DFT results

Calculations on LuScN2 [R-3m] with r2SCAN meta-GGA yield an E_f of -2.10 eV atom⁻¹.
Calculations on Ir₂MgSb₂Ti [I4̄2d, tetragonal] with r2SCAN meta-GGA yield an E_f of -0.68 eV atom⁻¹.
With r2SCAN+rVV10, we obtain for Au₂Cl₆Zr [C2/m, monoclinic] a density ρ of 4.90 g/cm^3 and a cohesive energy of 3.65 eV atom⁻¹.
With GGA-PBE, we obtain for PtV₉(100) [P4/mmm, tetragonal] a γ_surf of 2.51 J/m2.
With DD-r2SCANH with spin-orbit coupling, we obtain for BiKO₂ [C2/c, monoclinic] a DD-r²SCANH E_g(min. direct) − E_g(fundamental) of 0.00 eV.
With r2SCAN+rVV10, we obtain for BiO₄Y [I4₁/amd, tetragonal] a magnetization M of 0.00 μ_B/atom.
Calculations on Si(111) terminated with 2/3 SH and 1/3 H under +0.7% strain with VASP (PBE) yield an energy change upon grafting of -0.248 eV per site, a depth of the valence band maximum below the vacuum level of 4.99 eV and an E_ea of 4.46 eV.
With r2SCAN+rVV10, we obtain for BrLa₅Sb₃ [P6₃/mcm, hexagonal] an E_f of -1.46 eV atom⁻¹.
With r2SCAN+rVV10, we obtain for ilmenite-type CuO₃V(0001) [R3̄, rhombohedral] a γ_surf of 0.77 J/m2.
Calculations on As₂LaRh₂ [P4/nmm, tetragonal] with GGA-PBE yield a density ρ of 8.71 g/cm^3, a decomposition energy (negative if stable) of -40 meV per atom, a cohesive energy of 5.29 eV atom⁻¹ and a total DOS at the Fermi energy of 0.74 per eV per atom.
Calculations on a 0.5-µm-thick AlGaAs₂ layer doped at 1 × 10¹⁵ cm⁻³ with GGA-PBEsol yield a formation enthalpy from the binaries of 4.4 meV per atom.
Calculations on WS₂ containing 10^18.4 Nb atoms/cm³, grown at 900 °C and anion richness 0 (0 = anion-poor, 1 = anion-rich) with HSE06 defect energies in mass action yield a log10 of the free hole concentration p in cm⁻³ of 17.34 and a dopant supersaturation of -0.688 eV.